{"formula": "TaSi₃C₄", "sg": "#8", "xc": "PET-OMAD-S (machine-learned potential)", "bulk modulus [GPa]": 208}
{"formula": "2H-tungsten(IV) selenide", "sg": "#194", "xc": "rVV10", "bulk modulus [GPa]": 52, "experiment": "bulk modulus = 72 GPa"}
{"formula": "Pd₂Pt₄Ge₃", "sg": "#38", "xc": "PET-OMat-S (machine-learned potential)", "bulk modulus [GPa]": 169}
{"formula": "Mo₃Zr₃C₄Si₂", "sg": "#164", "xc": "SevenNet-l3i5 (machine-learned potential)", "bulk modulus [GPa]": 199}
{"formula": "Sn₃Si₅", "sg": "#215", "xc": "GFN1-xTB (tight binding)", "bulk modulus [GPa]": 73}
{"formula": "AlIn₂P₃", "sg": "#156", "xc": "r2SCAN", "bulk modulus [GPa]": 74}
{"formula": "Nb4ZrN5", "sg": "R-3m", "xc": "PET-OMat-S (machine-learned potential)", "bulk modulus [GPa]": 264}
{"formula": "GaBP₂", "sg": "#115", "xc": "PBEsol", "bulk modulus [GPa]": 117}
{"formula": "Pb₇Se₆Te", "sg": "#12", "xc": "PET-OMat-S (machine-learned potential)", "bulk modulus [GPa]": 43}
{"formula": "Ta₃Ti₃C₄Si₂", "sg": "#156", "xc": "PET-OMat-S (machine-learned potential)", "bulk modulus [GPa]": 210}
{"formula": "antifluorite potassium monoxide", "xc": "PET-OMAD-S (machine-learned potential)", "bulk modulus [GPa]": 31}
{"formula": "fcc gold", "xc": "PBE", "bulk modulus [GPa]": 140, "experiment": "bulk modulus = 173.5 GPa (fcc, 298 K)"}
{"formula": "Ti3CuAl2", "sg": "P2/m", "xc": "MACE-MPA-0 (machine-learned potential)", "bulk modulus [GPa]": 118}
{"formula": "MgZn5STe5", "sg": "P3m1", "xc": "r2SCAN", "bulk modulus [GPa]": 49}
{"formula": "Bi₄In₂Ca₃", "sg": "#58", "xc": "SevenNet-0 (machine-learned potential)", "bulk modulus [GPa]": 31}
{"formula": "TiTa₅C₃Si₃", "sg": "#8", "xc": "PET-OMAD-S (machine-learned potential)", "bulk modulus [GPa]": 198}
{"formula": "Al", "sg": "Fm-3m", "case": "started as I4/mmm", "xc": "r2SCAN+rVV10", "bulk modulus [GPa]": 94, "experiment": "bulk modulus = 72.2 GPa (fcc, 298 K)"}
{"formula": "Ni₂LaBaS₆", "sg": "#225", "xc": "PET-OMat-S (machine-learned potential)", "bulk modulus [GPa]": 83}
{"formula": "In₄TeSe₂S", "sg": "#156", "xc": "PET-MAD-S 1.6+D3(BJ) (machine-learned potential)", "bulk modulus [GPa]": 29}
{"formula": "Zn₄HgS₅", "sg": "#160", "xc": "PBEsol", "bulk modulus [GPa]": 74}
{"formula": "alpha-wolfram", "xc": "r2SCAN", "bulk modulus [GPa]": 321, "experiment": "bulk modulus = 312 GPa"}
{"formula": "LiHZnP₂O₇", "sg": "#2", "xc": "MACE-MPA-0 (machine-learned potential)", "bulk modulus [GPa]": 60}
{"formula": "Al2AsSb", "sg": "P-4m2", "xc": "PBE", "bulk modulus [GPa]": 57}
{"formula": "IrHfSi", "sg": "#189", "xc": "PBEsol", "bulk modulus [GPa]": 233}
{"formula": "Ge₂Ga₂S₅", "sg": "#164", "xc": "LDA", "bulk modulus [GPa]": 55}
{"formula": "BaPbSn2O6", "sg": "Pmm2", "xc": "MACE-MPA-0 (machine-learned potential)", "bulk modulus [GPa]": 119}
{"formula": "GeTiO₃", "sg": "#221", "xc": "PBE", "bulk modulus [GPa]": 182}
{"formula": "GaAg₂LuO₄", "sg": "#1", "xc": "MACE-MPA-0 (machine-learned potential)", "bulk modulus [GPa]": 122}
{"formula": "SiGeAs2O", "sg": "P21", "xc": "SevenNet-l3i5 (machine-learned potential)", "remark": "doubtful: it relaxed to a cell whose proportions differ from the given one's by over 8%", "bulk modulus [GPa]": 19}
{"formula": "Mg3CdZn2O6", "sg": "Pm", "xc": "SevenNet-0 (machine-learned potential)", "bulk modulus [GPa]": 113}
{"formula": "Al5N2P2As", "sg": "I-4m2", "xc": "MACE-MPA-0 (machine-learned potential)", "remark": "doubtful: it relaxed to a cell whose proportions differ from the given one's by over 8%", "bulk modulus [GPa]": 105}
{"formula": "Al₂NAs", "sg": "#115", "xc": "PBE", "bulk modulus [GPa]": 105}